r²SCAN gives a Zn atom (bonded to 4 O; 3.70 Å from the defect) at interstitial H (charge -1; as H on metal; nearest metals Zn at 1.7 Å, Zn at 1.8 Å, In at 3.1 Å, In at 3.4 Å and Zn at 3.7 Å) in amorphous InGaZnO4 with a low mass density of 5.24 g cm⁻³ (remark: such values missed their lab check; a learned potential made the glass; the structure isn't a minimum in HSE06; usually not the lowest form at this charge; includes a lasting rearrangement of the glass) a ⁶⁷Zn NMR quadrupolar coupling parameter C_Q of 26.2 MHz and an electric-field-gradient (EFG) asymmetry η of 0.39.